Computed values

MnFe2F9 (P4/mmm) / PBE / largest atomic moment 3.81 μB / magnetisation 0.01 T / size of the spin polarisation at Fermi level 25 % / lead of parallel spins over the best other order -81.9 meV per magnetic atom
lanthanum nickel manganese oxide (Pmma) / r2SCAN / largest atomic moment 2.60 μB / magnetisation 0.00 T / lead of parallel spins over the best other order -8 meV per magnetic atom; vs expt.: La2NiMnO6 (double perovskite): ordered moment = 3 μB (ceramic, for Mn, neutron diffraction); La2NiMnO6 (double perovskite, P21/c): saturation moment per atom = 0.496 μB (ceramic, low temperature)